{"compound": "orthorhombic AuPd3", "space_group": "Cmmm", "system": "at 4.5 GPa", "method": "MS2", "density of states within about 0.2 eV of the Fermi level [states/eV per atom]": 1.413, "mean Fermi velocity [10⁵ m/s]": 2.849}
{"compound": "Ti6Al2C", "space_group": "Fm-3m", "method": "DFT-r2SCAN", "density of states within about 0.2 eV of the Fermi level [states/eV per atom]": 1.000, "spin polarisation near the Fermi level [%]": -55.23, "largest spin moment on one atom [μB]": 0.270}
{"compound": "D022 TaPd3", "space_group": "I4/mmm", "system": "-0.5% biaxial strain in the (110) plane", "method": "MS-PBEl", "density of states within about 0.2 eV of the Fermi level [states/eV per atom]": 0.340, "mean Fermi velocity [10⁵ m/s]": 5.462}
{"compound": "rhombohedral Hf5C4O", "space_group": "R-3m", "method": "DFT-PBEsol", "density of states within about 0.2 eV of the Fermi level [states/eV per atom]": 0.267}
{"compound": "tetragonal Ru2Co2Ag", "space_group": "I4mm", "method": "MGGAC", "density of states within about 0.2 eV of the Fermi level [states/eV per atom]": 0.960, "spin polarisation near the Fermi level [%]": -19.67, "largest spin moment on one atom [μB]": 1.797}
{"compound": "rhombohedral Nb2GeSe2", "space_group": "R-3m", "method": "DFT (LDA)", "density of states within about 0.2 eV of the Fermi level [states/eV per atom]": 0.552}
{"compound": "hexagonal Ni3AuIn2", "space_group": "P6/mmm", "method": "DFT-r2SCAN", "density of states within about 0.2 eV of the Fermi level [states/eV per atom]": 0.730}
{"compound": "3R-TaS2", "space_group": "R3m", "method": "DFT (LDA)", "density of states within about 0.2 eV of the Fermi level [states/eV per atom]": 0.762, "mean Fermi velocity [10⁵ m/s]": 2.799}
{"compound": "orthorhombic Zr3Nb3Ir2", "space_group": "Pmm2", "method": "r²SCAN+SOC", "density of states within about 0.2 eV of the Fermi level [states/eV per atom]": 0.799}
{"compound": "orthorhombic MoCu2B4", "space_group": "Immm", "system": "+2.25% axial strain in the [010] direction", "method": "DFT-r2SCAN", "density of states within about 0.2 eV of the Fermi level [states/eV per atom]": 0.538, "energy relative to the unstrained cell [meV/atom]": 3.188, "uniaxial stress, positive in tension [GPa]": 5.463}
{"compound": "rhombohedral In5PAs4", "space_group": "R-3m", "method": "WC", "remark": "doubtful", "density of states within about 0.2 eV of the Fermi level [states/eV per atom]": 0.517}
{"compound": "orthorhombic Fe3GaN", "space_group": "Cmcm", "system": "biaxially strained by +1% in the (001) plane", "method": "DFT-r2SCAN", "density of states within about 0.2 eV of the Fermi level [states/eV per atom]": 0.705, "spin polarisation near the Fermi level [%]": -34.90, "largest spin moment on one atom [μB]": 2.397, "energy relative to the unstrained cell [meV/atom]": 1.466, "mean in-plane stress, positive in tension [GPa]": 2.024}
{"compound": "Y2WMoGe2C", "space_group": "Cm", "system": "+1.5% uniaxial strain along [001]", "method": "DFT-r2SCAN", "remark": "doubtful: the average over energy may be far from the value at the Fermi level itself, and can even change the other way", "density of states within about 0.2 eV of the Fermi level [states/eV per atom]": 0.253}
{"compound": "tetragonal Ti2NiLi5", "space_group": "I4/mmm", "method": "r²SCAN+rVV10", "density of states within about 0.2 eV of the Fermi level [states/eV per atom]": 0.740}
{"compound": "monoclinic RhCu2Al4", "space_group": "C2/m", "method": "DFT (LDA)", "density of states within about 0.2 eV of the Fermi level [states/eV per atom]": 0.338}
{"compound": "tetragonal CoPt", "space_group": "P4/nmm", "method": "DFT-PBEsol", "density of states within about 0.2 eV of the Fermi level [states/eV per atom]": 1.012, "mean Fermi velocity [10⁵ m/s]": 3.721, "spin polarisation near the Fermi level [%]": -49.57, "shear modulus (Hill average) [GPa]": 114.6, "Young's modulus (Hill average) [GPa]": 299.5, "elastic constant C11 [GPa]": 467.3, "lab value": "CoPt (phase not stated): Young's modulus = 196.13 GPa (tempered after quenching, partly ordered)"}